Simulation summary

Formula, System, Theory, Remark, Result
a bilayer of ZrSSe (S-Zr-Se from the bottom) on ZrS2 in AbC AbC stacking, "sites lettered from the bottom, anions in capitals, strained to a common lattice", rev-vdW-DF2 with spin-orbit coupling, not checked against measurements, "energy of the valence band top at the Gamma point measured from the vacuum level above -5.834 eV; layer 1 contribution to the VBM (layers counted from the bottom) 0.00 %; layer 2 contribution to the VBM (layers counted from the bottom) 100 %; E_C(M) − E_vac,top -5.492 eV; share of the CBM partial charge density in layer 1 from the bottom 77 %; share of the CBM partial charge density in layer 2 from the bottom 23 %"
a bilayer of SnSSe (Se-Sn-S from the bottom) on ZrS2 in AbC AbC stacking, "sites lettered from the bottom, anions in capitals, strained to a common lattice", rev-vdW-DF2 with spin-orbit coupling, not checked against measurements, "energy of the valence band top at the Gamma point measured from the vacuum level above -6.220 eV; layer 1 contribution to the VBM (layers counted from the bottom) 1 %; layer 2 contribution to the VBM (layers counted from the bottom) 99 %; E_C(M) − E_vac,top -5.807 eV; share of the CBM partial charge density in layer 1 from the bottom 82 %; share of the CBM partial charge density in layer 2 from the bottom 18 %"
bilayer of SnSSe (Se-Sn-S from the bottom) on SnSSe (S-Sn-Se from the bottom) in AbC AbC stacking, "site letters run upward through the stack, cations lowercase and anions uppercase", HSE06 on r2SCAN+rVV10 geometries, not checked against measurements, "valence band edge relative to the vacuum level above the top surface (at 0.12 of the distance from Γ to M) -6.866 eV; layer 1 contribution to the VBM (layers counted from the bottom) 50 %; layer 2 contribution to the VBM (layers counted from the bottom) 50 %; E_C(M) − E_vac,top -5.232 eV; share of the CBM partial charge density in layer 1 from the bottom 50 %; share of the CBM partial charge density in layer 2 from the bottom 50 %"
bilayer of GaSe-type GaInSe2 (Se-Ga-In-Se from the bottom) on ZrSe2 in AbC AccA stacking, "stacking sequence read from the bottom up, capital letters denote anions, lattice-matched by strain", optB86b-vdW, not checked against measurements, VB edge position relative to E_vac on the upper side -6.043 eV; CBM vs. vacuum (top surface) -5.472 eV
bilayer of GaSe-type GaInSe2 (Se-In-Ga-Se from the bottom) on GaSe-type GaInSe2 (Se-Ga-In-Se from the bottom) in AbbA BaaB stacking, "site letters run upward through the stack, cations lowercase and anions uppercase", HSE06 on r2SCAN+rVV10 geometries, not checked against measurements, "valence band maximum with respect to the top-side vacuum level, at 0.18 of the Γ→K distance -5.980 eV; layer 1 contribution to the VBM (layers counted from the bottom) 50 %; layer 2 contribution to the VBM (layers counted from the bottom) 50 %; Γ-valley conduction band edge E_c relative to the vacuum level on the upper side -4.042 eV; share of the CBM partial charge density in layer 1 from the bottom 50 %; share of the CBM partial charge density in layer 2 from the bottom 50 %"
bilayer of GaSe-type GaInS2 (S-Ga-In-S from the bottom) on GaSe-type GaInS2 (S-In-Ga-S from the bottom) in AbbA CbbC stacking, "site letters run upward through the stack, cations lowercase and anions uppercase", optB86b-vdW, not checked against measurements, VB edge position relative to E_vac on the upper side -6.410 eV; CBM vs. vacuum (top surface) -4.935 eV
AbC AcB-stacked antiparallel heterobilayer of MgCl₂ on SnS₂, "stacking sequence read from the bottom up, capital letters denote anions, lattice-matched by strain", rev-vdW-DF2, not checked against measurements, VB edge position relative to E_vac on the upper side -6.808 eV; CBM vs. vacuum (top surface) -5.321 eV
6-layer WSe₂ with stacking sequence AbA-BcB-AbA-BcB-CaC-AbA, "site letters run upward through the stack, cations lowercase and anions uppercase", LDA, not checked against measurements, VB edge position relative to E_vac on the upper side -5.161 eV; CBM vs. vacuum (top surface) -4.244 eV
SWSe/SeWS bilayer of Janus WSSe in the AbA BcB configuration, "compressive normal stress of 8 GPa across the layers, letters run bottom to top, capital letters denote anions", rev-vdW-DF2 with spin-orbit coupling, not checked against measurements, energy of the valence band top at the Gamma point measured from the vacuum level above -5.588 eV; layer 1 contribution to the VBM (layers counted from the bottom) 43 %; layer 2 contribution to the VBM (layers counted from the bottom) 57 %; vacuum-aligned CBM at fractional position 0.55 along Γ→K (top-side vacuum reference) -4.589 eV; share of the CBM partial charge density in layer 1 from the bottom 68 %; share of the CBM partial charge density in layer 2 from the bottom 32 %
a bilayer of GaSe-type Ga2SeTe (Se-Ga-Ga-Te from the bottom) on GaSe-type Ga2SeTe (Te-Ga-Ga-Se from the bottom) in AbbA BaaB stacking, "sites lettered from the bottom, anions in capitals", optB86b-vdW, not checked against measurements, VB edge position relative to E_vac on the upper side -5.152 eV; CBM vs. vacuum (top surface) -4.117 eV
bilayer PbCl₂ with CdI₂-type layers in parallel AbC AbC registry, "site letters run upward through the stack, cations lowercase and anions uppercase", HSE06 on r2SCAN+rVV10 geometries, not checked against measurements, valence band edge E_v(K) relative to the vacuum above the top surface -7.895 eV; layer 1 contribution to the VBM (layers counted from the bottom) 50 %; layer 2 contribution to the VBM (layers counted from the bottom) 50 %; Γ-valley conduction band edge E_c relative to the vacuum level on the upper side -4.022 eV; share of the CBM partial charge density in layer 1 from the bottom 50 %; share of the CBM partial charge density in layer 2 from the bottom 50 %
"AbA Ba-stacked BP on WSSe, with the WSSe atomic planes Se, W, S from the bottom up", "stacking sequence read from the bottom up, capital letters denote anions, lattice-matched by strain", rev-vdW-DF2 with spin-orbit coupling, not checked against measurements, valence band edge E_v(K) relative to the vacuum above the top surface -5.349 eV; layer 1 contribution to the VBM (layers counted from the bottom) 2 %; layer 2 contribution to the VBM (layers counted from the bottom) 98 %; CBM at K vs. vacuum (top surface) -4.382 eV; share of the CBM partial charge density in layer 1 from the bottom 8 %; share of the CBM partial charge density in layer 2 from the bottom 92 %
"bilayer GaSe-type In₂SSe, AbbA BccB stacking, top layer flipped relative to the bottom one so that S faces S, top layer S-In-In-Se from the bottom", "site letters run upward through the stack, cations lowercase and anions uppercase", rev-vdW-DF2, not checked against measurements, VB edge position relative to E_vac on the upper side -5.947 eV; CBM vs. vacuum (top surface) -4.818 eV
an NbOI2-type monolayer of TiOBr2, relaxed from a polar start, r2SCAN, not checked against measurements, VB edge position relative to E_vac on the upper side -7.072 eV; CBM vs. vacuum (top surface) -5.390 eV